V6C3O (R3)
functional: DFT (PBEsol)
density of states within about 0.2 eV of the Fermi level: 0.518 states/eV per atom

Ba3SrPd4Te4 (C2), -0.75% biaxial strain in the (010) plane
functional: DFT (PBEsol)
volume: 27.7 Å³ per atom

Sc4GaC2Bi (P-6m2, hexagonal)
functional: DFT (PBEsol)
formation energy: -0.66 eV per atom

Ga2Ti2Fe (P4/mbm, tetragonal), -1.5% biaxial strain in the (001) plane
functional: r2SCAN meta-GGA
density of states within about 0.2 eV of the Fermi level: 0.562 states/eV per atom
spin polarisation near the Fermi level: 7.24 %
largest spin moment on one atom: 2.604 μB

Al3CoMo2 (R-3m, rhombohedral)
functional: RPA@r²SCAN
formation energy: -0.29 eV per atom

CsRbO8BrCl (R3m)
functional: MACE-MPA-0+D3(BJ) (machine-learned potential)
lowest optical phonon at the zone centre (negative if imaginary): 27.70 cm⁻¹

Mo6RuNb (P4/mmm, tetragonal)
functional: r2SCAN meta-GGA
volume: 15.7 Å³ per atom

CuAu-type IrNb, +1% uniaxial strain along [001]
functional: MN12-L
reflectance at 589 nm: 54.37 %
refractive index at 589 nm: 4.411
extinction coefficient at 589 nm: 3.064
refractive index at 193 nm: 1.288
extinction coefficient at 193 nm: 2.814

Ni2W (I4/mmm, tetragonal)
functional: HSE06 hybrid DFT
remark: doubtful: the cell is unstable against strain in DFT
bulk modulus: 283 GPa

PtLaIn2 (Cmcm, orthorhombic)
functional: BEEF-vdW
formation energy: -0.73 eV per atom

BiIn2S4 (Imma, orthorhombic)
functional: r2SCAN meta-GGA
volume: 26.0 Å³ per atom

Sn2HfSe6 (R-3, rhombohedral)
functional: mBEEF
calculated band gap: 0.71 eV

ReTa2S2Se4 (P3m1, trigonal)
functional: TPSS
remark: doubtful: it includes the strain energy of another functional's geometry
formation energy: -0.60 eV per atom

Y3Sc3RhPbSi (P-6), -3.6% biaxial strain in the (0001) plane
functional: DFT (PBEsol)
remark: doubtful: the average over energy may be far from the value at the Fermi level itself, and can even change the other way
density of states within about 0.2 eV of the Fermi level: 1.027 states/eV per atom

AgYSe2 (R-3m, rhombohedral)
functional: DFT (PBEsol)
elastic constant C13: 52.38 GPa
elastic constant C33: 79.40 GPa
elastic constant C44: 10.72 GPa
Poisson's ratio (Hill average): 0.373
longitudinal speed of sound in a polycrystal: 3.839 km/s
transverse speed of sound in a polycrystal: 1.728 km/s

CrWNi10 (Cm)
functional: DFT (PBEsol)
remark: doubtful
magnetic moment: 0.17 μB per atom

BiFeCu (P4/nmm, tetragonal), +0.8% uniaxial strain along [001]
functional: DFT (PBEsol)
magnetic moment: 0.80 μB per atom

Sn2CaS3 (P-3m1, trigonal)
functional: HSE06 hybrid DFT
elastic constant C33: 94.34 GPa
elastic constant C44: 46.32 GPa
Poisson's ratio (Hill average): 0.259
longitudinal speed of sound in a polycrystal: 4.976 km/s
transverse speed of sound in a polycrystal: 2.838 km/s
elastic Debye temperature: 323.5 K

InPt2Ca2 (C2/c, monoclinic), +1.5% biaxial strain in the (100) plane
functional: DFT (PBEsol)
volume: 22.4 Å³ per atom

UCdBa2O6 (Fm-3m, cubic)
functional: optB88-vdW+U
calculated band gap: 2.96 eV

Ti5Cu3Pt2 (P3m1)
functional: PET-OMat-S (machine-learned potential)
volume: 15.2 Å³ per atom

Al5Ir2NiCo2 (P1, triclinic), P1 order
functional: MACE-MPA-0 (machine-learned potential)
bulk modulus: 205 GPa

Sn4K4As2SbP (Cm, monoclinic)
functional: r2SCAN meta-GGA
mean distance from the Sn site to its 3 nearest neighbours: 2.756 Å

PdTa3 (Cmmm, orthorhombic), at 8 GPa
functional: HSE12s
density of states within about 0.2 eV of the Fermi level: 0.764 states/eV per atom
mean Fermi velocity: 4.788 10⁵ m/s
shear modulus (Hill average): 56.59 GPa
Young's modulus (Hill average): 157.5 GPa
Poisson's ratio (Hill average): 0.391
longitudinal speed of sound in a polycrystal: 4.406 km/s